With r²SCAN, we obtain for ScTiH3 (scandium titanium hydride) (space group P4/nmm) a rigidity modulus of 67 GPa and a Young's modulus of 168 GPa.
With r²SCAN, we obtain for Sc2GeS5 (space group Imm2) a rigidity modulus of 34 GPa and a Young's modulus of 83 GPa.
Calculations on ScAlBr4Cl2 (space group C2) with r2SCAN+rVV10 yield a rigidity modulus of 10 GPa and a Young's modulus of 24 GPa.
With r²SCAN, we obtain for Ti3C2Cl2 (space group R-3m) a rigidity modulus of 36 GPa and a Young's modulus of 89 GPa.
Calculations on Ti4GeB4N (space group P-6m2) with r²SCAN yield a rigidity modulus of 163 GPa and a Young's modulus of 392 GPa.
Calculations on Nb4MoBe2Si (niobium molybdenum beryllium silicide) (space group I4/mcm) with r²SCAN yield a rigidity modulus of 112 GPa and a Young's modulus of 283 GPa.
With r²SCAN, we obtain for V5Si3B (space group P63/mcm) a rigidity modulus of 155 GPa and a Young's modulus of 376 GPa.
With r2SCAN+U, we obtain for NiPt3O4 (nickel platinum oxide) (space group Fmmm) a rigidity modulus of 49 GPa and a Young's modulus of 135 GPa.